Calculated properties

## L12 PdCu3
RPA@r²SCAN results
formation enthalpy: -0.13 eV atom⁻¹